Simulation summary

Calculations on AgTaWO6 in Ima2 with HSE06 hybrid DFT yield a net moment of 0.00 μB per atom.

Calculations on the (201) surface of PrNHCl in Pnma with r2SCAN+rVV10 yield a surface energy of 0.53 J/m².

With r2SCAN meta-GGA, we obtain for BaSrLaBiO6 in P-1 a shear modulus of 51 GPa and a Young's modulus of 133 GPa.

With r2SCAN, averaged at 300 K, over all directions, we obtain for strontium pyroantimonate in Imma a mean hole mass of 2.06 mₑ.

Calculations on orthorhombic lanthanum indate in Pnma with r2SCAN+rVV10 with independent particles and HSE06's gap, where absorption reaches 1 per μm (remark: 0.45 eV above the gap) yield a photon energy at which absorption reaches 1 per μm of 4.84 eV.

With r2SCAN meta-GGA, we obtain for Ag2HgGeSeS3 in Pmn2_1 a bulk modulus of 54 GPa.

With r2SCAN+rVV10, we obtain for Mg2AsN3 in Cmc2_1 a bulk modulus of 143 GPa.

Calculations on ordered Hf0.5Zr0.5S3 in Pm (temperature: 300) with HSE06+D3 yield a lattice thermal conductivity in its best direction at 300 K by the Boltzmann equation in HSE06 of 23.63 W/(m K), a mean lattice thermal conductivity with one isotope of each element at 300 K by the Boltzmann equation in HSE06 of 13.01 W/(m K), a share of the heat-carrying phonons' scattering that is by four-phonon collisions at 300 K by the Boltzmann equation in HSE06 of 8.9 %, a free path beyond which half of the heat is carried at 300 K by the Boltzmann equation in HSE06 of 70.4 nm, a lattice thermal conductivity along a at 300 K by the Boltzmann equation in HSE06 of 12.63 W/(m K) and a lattice thermal conductivity along b at 300 K by the Boltzmann equation in HSE06 of 23.63 W/(m K).

With r2SCAN meta-GGA, we obtain for Mg2HfZr2 in I4/mmm a spin polarisation of the current, negative for the minority spin of 0.00 %, a lowest plasma frequency of any direction of 2.94 eV, a highest plasma frequency of any direction of 4.25 eV, a resistivity times mean free path of 15.7 10⁻¹⁶ Ω m², a resistivity times mean free path, along the best axis of 12.8 10⁻¹⁶ Ω m² and a resistivity times mean free path, along the worst axis of 28.5 10⁻¹⁶ Ω m².

With HSE06, on the structure from r2SCANh, of the electrons alone, at long wavelengths, we obtain for CuZn2GaTe4 in I-42m a refractive index in HSE06 of 2.877 and a birefringence in HSE06 of 0.010.

Calculations on BaPb(BO3)2 in R-3 with r2SCANh yield an electronic permittivity of 3.33, a lowest optical vibration at Γ of 81 cm⁻¹ and a highest vibration at Γ, with the longitudinal shift of 1371 cm⁻¹.

Calculations on 1:2 ordered perovskite barium magnesium niobate with r2SCAN meta-GGA yield a density of 6.18 g/cm³, an energy above competing phases of -58 meV/atom and a cohesive energy of 6.30 eV/atom. Experiment gives it a density of 6.211 g/cm³ (perovskite, theoretical density from lattice constants).

Calculations on cuprous oxide in Pn-3m with Boltzmann equation in the hybrid HSE06 yield a ratio of the best direction's lattice thermal conductivity to the worst's at 300 K by the Boltzmann equation in HSE06 of 1.00, a lattice thermal conductivity in its worst direction at 300 K by the Boltzmann equation in HSE06 of 8.02 W/(m K), a mean width of the phonons, as a share of their frequency, in HSE06 at 300 K of 1.2 % and a mean lattice thermal conductivity at 300 K by the Boltzmann equation in HSE06 of 8.02 W/(m K). Experiment gives it a thermal conductivity of 0.0558 W/(cm K) (299.6 K, 99.96% pure, large single crystal).

Calculations on Ba2Zn2Ge3 in C2/m with r2SCAN meta-GGA yield an energy of formation of -0.40 eV per atom.

With r2SCAN meta-GGA, we obtain for HfZr2C2 in C2/m a volume of 15.5 Å³ per atom.

With Meep, on r2SCAN+U with the gap of HSE06, we obtain for Ti2VO5 in C2/c a wire-grid extinction ratio at 248 nm of 17.4 dB and a wire-grid transmittance at 248 nm of 55 %.

With r2SCAN+rVV10, we obtain for BaAg4Te3 in P4/mmm an energy of formation of -0.56 eV per atom.

Calculations on BiZn2VO6 in P-1 with derived from AMSET without the carriers' screening of phonons (r2SCAN's bands fitted to HSE06's, with spin-orbit coupling), and from the phonons' Boltzmann equation (r2SCAN) yield a peak figure of merit with electrons at 900 K for the lattice scaled from 300 K of 0.163.

Calculations on kesterite Na2ZnSnS4 with DD-RSH-CAM with spin-orbit coupling yield a calculated band gap of 4.09 eV. In the lab, it shows a band gap of 3.1 eV (tetragonal).

Calculations on La2B4O9 in P-1 with HSE06 hybrid DFT yield a volume of 10.3 Å³ per atom.

Calculations on CuNi4Se8(311) surface in F-43m with r2SCAN meta-GGA yield a surface energy of 0.48 J/m².

Calculations on BaAl4O7 in C2/c with HSE06 hybrid DFT yield a calculated band gap of 5.43 eV.

Calculations on zinc silicon arsenide in P-4m2 with strained cells' levels (r2SCAN, without spin-orbit coupling) yield an electrons' deformation potential of 4.7 eV.

With r2SCAN meta-GGA, we obtain for Tc8Rh in I4/mmm a shear modulus of 144 GPa and a Young's modulus of 375 GPa.